Simulation summary

- Pb1 S1 Se1 Zn1 (space group No. 160), under an applied pressure of 2 GPa: r²SCAN+rVV10 a 3.901 Å, length of lattice vector c 71.11 Å, mass density 6.119 g/cm3, average distance from each atom to its closest neighbor 2.509 Å, shortest Se–neighbor distance in the first coordination shell 2.388 Å, d_max from Se to its first coordination shell 2.793 Å
- ordered TiSi₀.₇₅Ge₀.₂₅ (space group No. 10): LDA (remark: doubtful: it includes the strain energy of another functional's geometry) ΔEf -0.58 eV per atom
- C₄H₅IN₂O (space group No. 2): rVV10 harmonic average of the effective mass of holes over crystal directions 2.981 m_e
- As8 Ge1 Mg4 Sn3 (space group No. 1): HSE06 calculated minimum direct band gap 1.385 eV